DFT results

crystal & system & method & remark & result \\
\hline
Ge (Fd-3m) with In on 1.56% of the Ge sites (6.8×10²⁰ cm⁻³) & periodic array of neutral dopants, at the undoped r2SCAN lattice, no spin-orbit coupling, conduction band edge taken at L & DFT (r2SCAN) & not checked against measurements & ΔE$_{V}$ on doping (host-core aligned) 0.126 eV; retained spectral weight at the valence band maximum (VBM) 94 %; In character of the VBM 3.6 %; E$_{C}$(doped) − E$_{C}$(undoped) with the host cores aligned 0.056 eV; band-unfolding weight of the CBM state 95 %; In character of the CBM 0.6 % \\
the aqueous equilibrium C9H7NO ⇌ C9H6NO⁻ + H⁺ & ligand, in any protonation state: 8-hydroxyquinolinate & r²SCAN-D4/SMD//B3LYP-D4 with 12 explicit outer waters & the method's mean absolute error on like measurements is 2.0 log units & pKa (25 °C) 4.9 \\
gas-phase reaction InMe2(vinyl) → InHMe2 + C2H2 & - & PBE0-D3(BJ) & - & magnitude of the imaginary frequency at the transition state 849 cm⁻¹; interatomic distance between carbon and hydrogen in the transition state, for the bond that breaks 1.813 Å; interatomic distance between indium and carbon in the transition state, for the bond that breaks 2.409 Å; r‡(In···H), forming 1.845 Å \\
elementary step CCH$_{2}$CHCCCH$_{2}$CHC* + * → CCHCH$_{2}$CCCHCHC* + H* on Ir(111) & - & r²SCAN+rVV10//rev-vdW-DF2 & the same calculation in rev-vdW-DF2 missed its lab check & forward activation barrier from the adsorbed reactant 0.99 eV \\
amorphous SiO$_{2}$ slab terminated by 4.1 F per nm² & reaction BuSH → SBu* + H* (by S-H scission, opening one of the surface's Si-O bonds; BuSH = butanethiol), 1.45 nm² cell, gas at 10 Pa & transition-state theory on r²SCAN+rVV10 & this method missed its lab check on sticking probabilities; an unconfirmed saddle; one patch of a glass that a learned potential made; the product can fall back, so it assumes a further step that takes 1 s; the slab has a lower form; with estimated vibrations & log10 of the net rate per site in s⁻¹ at 150 °C, for this reaction in the absence of competing ones -13.2; log10 of the net rate per site in s⁻¹ at 250 °C, for this reaction in the absence of competing ones -12.4; log10 of the net rate per site in s⁻¹ at 350 °C, for this reaction in the absence of competing ones -12.5; log10 of the net rate per site in s⁻¹ at 450 °C, for this reaction in the absence of competing ones -12.5 \\
bare TiN(100) surface & tricarbonyl(2,3-dimethylbutadiene)ruthenium adsorbed on a full inhibitor layer of butanal (bound by butanal → C4H7O* + ½ H2; 5.6 per nm²), 1.78 nm² cell & transition-state theory on optB88-vdW//r²SCAN+rVV10 & not checked against measurements; with estimated vibrations & lg(k$_{des}$/s⁻¹), molecular desorption, T = 150 °C 9.4; lg(k$_{des}$/s⁻¹), molecular desorption, T = 250 °C 11.1; lg(k$_{des}$/s⁻¹), molecular desorption, T = 350 °C 12.3 \\
a-SiO$_{2}$ with OH:Si = 1:6 (Si$_{36}$O$_{75}$H$_{6}$ cell) & one Xe atom, at one cell's lowest site, centred 3.49 Å from the nearest atom of the undisturbed glass, closest contact Xe to O 3.56 Å, at rest & r²SCAN+rVV10 & the glass is a bond-switching model & xenon partial charge from Bader analysis 0.03 e; greatest distance moved by any atom of the glass 0.07 Å; glass strain energy 0.00 eV \\
clean Si$_{0.5}$Ge$_{0.5}$(001)-(2×1) surface of a layer commensurate with the silicon lattice (−2.0% in-plane strain) & reaction SiH2Cl2(g) → SiHCl2* + H* (dissociative adsorption; SiHCl2 goes to the Si atom and H to the Ge atom) at the two atoms of one dimer (bare Si and bare Ge), 2.36 nm² cell & rev-vdW-DF2//r²SCAN+rVV10 & not checked against measurements; one random arrangement of the alloy & precursor-state adsorption energy before reaction (negative = bound) -0.45 eV; reaction energy from separated reactants to product -1.74 eV \\